DFT results

With rev-vdW-DF2, we obtain for the reaction AlH(N(CH3)3)* → AlH* + N(CH3)3* on Mo(110) (remark: this method missed its lab check) a barrier height from the adsorbed reactant to the transition state of 1.24 eV.

Calculations on the H-transfer step from adsorbed CH3CH2CHCH2 to the Ru(10-11) surface, CH3CH2CHCH2* → CH3CHCHCH2* + H* with RPBE//rev-vdW-DF2 yield a barrier height from the adsorbed reactant to the transition state of 0.22 eV and a TS energy vs. gas-phase reactant of -0.25 eV.

With r²SCAN+rVV10//rev-vdW-DF2, we obtain for dissociation of adsorbed cyclo[CH2CH2CH2CH2CH2CH2CH2CH2] into cyclo[CH2CH2CH2CH2CH2CH2CH2CH]* and H* on Rh(111) (remark: the same calculation in rev-vdW-DF2 missed its lab check; the slab's lower magnetic state isn't used) a barrier height from the adsorbed reactant to the transition state of 0.68 eV and a TS energy vs. gas-phase reactant of -0.45 eV.